First-principles data

When 4H-SiC (P63mc) at a substitutional As doping level of 7.6×10²⁰/cm³ (1.56% of Si lattice sites) (ordered array of neutral impurities on quasi-cubic (k) sites, 4 nearest-neighbor C, pure host's r2SCAN lattice, local symmetry 3m, spin-orbit coupling neglected) is calculated with TASK on r2SCAN geometries (remark: the same calculation in HSE06 missed its lab check; another form is close in energy, and other methods may prefer it), the optical effective mass (undoped host with as many electrons in rigid bands) is 0.407 m_e and the unscreened plasma energy (undoped host with as many electrons in rigid bands) is 1.60 eV.

When the elementary step cyclo[CH<sub>2</sub>CH<sub>2</sub>CH<sub>2</sub>CHCHCH]* → 1,3-CHD* + H* over Ru(0001) (chd: 1,3-cyclohexadiene) is calculated with RPBE//rev-vdW-DF2 (remark: not checked against measurements), the reaction energy (each species adsorbed separately) is -0.05 eV.

We ran HSE06//r2SCAN+rVV10 on the reaction 1/2 O2(g) → O(surface) on monolayer MoS2, after adsorbing 11.5 O per nm² (1.40 nm² cell) (remark: not checked against measurements; a rebuilt layer, which a real surface needn't reach) and found that its mean reaction energy (from zero up to this coverage) is -0.98 eV and its mean reaction energy (from 8.6 per nm² up to this coverage) is -1.02 eV.

When a regular Si atom (as a self-trapping site) near the interface of monoclinic HfO2(001) on amorphous SiO2 (0.6 Å into the amorphous SiO2 from interface 1, at a site bonded to 4 O) is calculated with TASK (remark: one site in one model; includes a wider rearrangement of the stack; the same calculation in HSE06 missed its lab check), the transition level above valence band of monoclinic HfO2 (0/-2) is 4.98 eV.

When the gas-phase dissociative electron attachment e⁻ + tBu-amd → CH3CNC(CH3)3⁻ + NtBu (parent molecule: the neutral radical of the N,N'-di-tert-butylacetamidinato ligand) is calculated with B2GP-PLYP-D3(BJ)//ωB97X-D3(BJ) (remark: not checked against measurements), the thermochemical threshold energy at 0 K is 2.43 eV.

When the aqueous cleavage of the B-N bond of B(OH)2-NHBH2 (a cluster model of boron nitride) by H3PO4 (3 additional explicit H₂O, etchant at 1 mol L⁻¹, associative reaction path) is calculated with LC-ωPBE-D3(BJ)/SMD//B3LYP-D4 (remark: this method missed its lab check), the Gibbs energy of the reactant complex relative to the separated reactants (25 °C) is 25.8 kJ/mol, the Gibbs energy of the first transition state relative to the separated reactants (B-O forms, 25 °C) is 56.7 kJ/mol, the Gibbs energy of the first intermediate relative to the separated reactants (adduct, 25 °C) is 44.5 kJ/mol, the Gibbs energy of the second transition state relative to the separated reactants (H transfer, 25 °C) is 45.7 kJ/mol, the Gibbs energy of the second intermediate relative to the separated reactants (adduct, 25 °C) is 45.8 kJ/mol and the Gibbs energy of the third transition state relative to the separated reactants (4 H transfers, 25 °C) is 80.1 kJ/mol.

We ran r2SCAN-D4/SMD//B3LYP-D4 with no outer waters on the aqueous conversion of [Cu(CH4N2O)(H2O)5]²⁺ (octahedral, doublet, ligand bound by 1 carbonyl O) to [Cu(CH4N2O)(H2O)4]²⁺ (square pyramidal, doublet, ligand bound by 1 carbonyl O) (balanced by liquid water; ligand, in any protonation state: urea) (remark: not checked against measurements) and found that its standard Gibbs energy change at 25 °C is 7.8 kJ/mol.

When the gas-phase reaction SiI4 + H2S → SiI3(SH) + HI is calculated with r2SCAN-D4//PBE0-D3(BJ) (remark: not checked against measurements; the barrier from the reactants' complex may be much higher), the activation enthalpy at 298 K (one step, from separated reactants) is 118.5 kJ/mol.

We ran PBE0-D3(BJ) on gaseous ZrF3 and found that its Zr-F distance (centre to ligand) is 1.900 Å, its intrinsic atomic orbital charge on the central Zr is 1.52 e and its Bader charge on the central Zr is 2.17 e.

We ran rev-vdW-DF2//r2SCAN+rVV10 on the reaction O-H* + (O)2AlMe* → (O)3Al* + CH4 (later ligand exchange; following O-H* + AlMe3 → O-AlMe2* + CH4 and then O-H* + O-AlMe2* → (O)2AlMe* + CH4; the grafted Al is bonded to two O and one OH of the surface) on amorphous SiO<sub>2</sub> surface bearing 4.1 OH groups per nm² (surface cell area 1.45 nm²) (remark: not checked against measurements; one patch of a glass that a learned potential made) and found that its reaction energy (to the separated products) is 0.04 eV.

When the gas-phase reaction Cu2(iPr-amd)2 → 2 Cu(iPr-amd) (iPr-amd: N,N'-diisopropylacetamidinate) is calculated with rev-vdW-DF2//PBE0-D3(BJ) (remark: not checked against measurements), the dissociation enthalpy at 298 K is 412.2 kJ/mol.

We ran r²SCAN on calcium-doped tetragonal ZrO<sub>2</sub> (space group P42/nmc) with Ca on 6.25% of its cation sites and compensating vacancies on 3.12% of its O sites (epitaxially strained to the (111) plane of the polar phase at -2% biaxial strain, in its own lowest-energy orientation, single Zr<sub>30</sub>Ca<sub>2</sub>O<sub>62</sub> SQS) (remark: the same calculation in r2SCAN+rVV10 missed its lab check; the tetragonal cell is distorted, and is tetragonal only on average) and found that its mean static permittivity (at fixed strain) is 37.7, its static permittivity normal to the film (at fixed strain, with its fourfold axis at about 55° to the film's normal) is 40.0, its lowest principal static permittivity (at fixed strain) is 25.9, its middle principal static permittivity (at fixed strain) is 39.3 and its highest principal static permittivity (at fixed strain) is 47.8.

We ran TASK on r2SCAN geometries on 1.56 at.% Sb-substituted Ge (Fd-3m, impurity density 6.8×10²⁰ cm⁻³) (periodically doped with neutral impurities, r2SCAN cell parameters from before doping, excluding SOC, CB edge read at the L point) (remark: not checked against measurements; the sampled k-points may miss some valleys) and found that its Fermi level above the conduction band edge (undoped host with as many electrons in jellium) is 0.419 eV.

When an ordered monolayer of the sulfonic acid C6H6O3S (R-SO3H → RSO3* + H*, R = phenyl, H* on a surface anion) on clean (-111) surface of monoclinic HfO<sub>2</sub> (Γ = 4.58 molecules nm⁻², 2/cell) is calculated with BEEF-vdW on rev-vdW-DF2 geometries (remark: not checked against measurements), the reaction energy per molecule (from the uncoated surface and the gas, negative if favourable) is -1.94 eV.

We ran HSE06 on r2SCAN geometries on 4H-SiC (P63mc) with Al on 1.56% of the C sites (7.6×10²⁰ cm⁻³) (periodic array of neutral dopants, site beside 4 Si (hexagonal), at the undoped r2SCAN lattice, site symmetry 3m, no spin-orbit coupling) (remark: not checked against measurements; another form is close in energy, and other methods may prefer it) and found that its calculated change in the band gap on doping (between the host-like band edges) is 0.114 eV.

When the reaction MoO2Cl2 → MoO2Cl* + Cl* at a full inhibitor layer of phenol (bound by phenol → C6H5O* + ½ H2; 2.6 per nm²) on clean Mo(110) (1.54 nm² surface unit cell) is calculated with r2SCAN+rVV10 (remark: not checked against measurements; from a constrained structure, not a true saddle), the transition-state energy (relative to the separated reactants) is 0.06 eV and the activation barrier (from the adsorbed state) is 1.14 eV.

When the gas-phase reaction MoFCl5 → MoCl5 + F is calculated with PBE0-D3(BJ), the Mo-F distance to the leaving ligand in the reactant is 1.845 Å, the total Wiberg-Mayer bond order to the leaving ligand is 0.76, the relaxed force constant of the bond that breaks is 386 N/m, the Bader charge on the leaving ligand in the reactant is -0.56 e and the electronic dissociation energy to unrelaxed fragments is 351 kJ/mol.

When TiCl<sub>3</sub>(NC<sub>4</sub>H<sub>8</sub>) → TiCl<sub>2</sub>(NC<sub>4</sub>H<sub>8</sub>) + Cl (gas phase) (ligand: pyrrolidino) is calculated with B2GP-PLYP-D3(BJ)//ωB97X-D3(BJ) (remark: not checked against measurements), the bond dissociation energy at 0 K is 4.39 eV.

We ran ωB97M-V/SMD//B3LYP-D4 on Si–N bond cleavage in Si(NH<sub>2</sub>)<sub>3</sub>-N(CH<sub>3</sub>)SiH<sub>3</sub> (a cluster model of SiCN) by OH⁻ in aqueous solution (3 added explicit waters, c(etchant) = 1 mol/L, associative path instead of the lowest path located) (remark: this method missed its lab check; ωB97M-V's Si-N barriers are far below those from measured etch rates) and found that its Gibbs energy barrier at 25 °C (largest rise from the reactants or any minimum reached first) is 64.4 kJ/mol.

We ran HSE06-D3(BJ)//r2SCAN+rVV10 on the reaction N-H* + Mo(C6H6)2 → N-Mo(C6H6)(C6H6·H)* on amorphous Si3N4 with 4.3 NH2 and 4.3 NH per nm² (1.16 nm² cell) (remark: not checked against measurements; a structure isn't fully relaxed; its edge-sharing tetrahedra may be unusually reactive; one patch of a glass that a learned potential made; the slab has a lower form) and found that its reaction energy (from the separated reactants to the adsorbed products) is 0.25 eV.

When O on Se's site in GeAsSe [Pnna] is calculated with DD-RSH-CAM (remark: this charge state isn't settled), the distance from the O atom to its nearest neighbour, Ge (charge 0) is 1.78 Å, the displacement of the O atom from the lattice site (charge 0) is 0.75 Å, the distance from the O atom to its nearest neighbour, Ge (charge -2) is 1.78 Å and the displacement of the O atom from the lattice site (charge -2) is 0.85 Å.

When a neutral Be atom interacting with a neutral As atom in vacuum (pair energy minus the sum of the isolated-atom energies, lowest state found) is calculated with scalar-relativistic CCSD(T) (remark: not checked against measurements), the interaction energy (0.8 Å apart) is 65.43 eV, the interaction energy (0.9 Å apart) is 43.11 eV, the interaction energy (1 Å apart) is 29.16 eV, the interaction energy (1.1 Å apart) is 19.80 eV, the interaction energy (1.2 Å apart) is 13.24 eV and the interaction energy (1.3 Å apart) is 8.663 eV.

We ran GGA-PBEsol on atomic H_ads on the (111) face of cubic Pt [Fm-3m] (fcc-hollow adsorption of H midway between close-packed steps (type B, triangular microfacet), 3-fold coordinated by terrace Pt, H–H spacing 8.3 Å in the step direction, unreconstructed vicinal (332) with 12.8 Å terraces) and found that its height above the unrelaxed terrace is 0.95 Å and its shortest H-Pt distance is 1.82 Å.

When Al(CH<sub>3</sub>)<sub>3</sub>Cl/Co(0001) is calculated with RPBE//rev-vdW-DF2 (remark: the same calculation in rev-vdW-DF2 missed its lab check; a bond is so stretched that an adsorbate may be little more than its pieces; some starts fell apart, so it may be short-lived), the formation energy (against Al(s), CH4(g), HCl(g) and H2(g)) is 1.41 eV.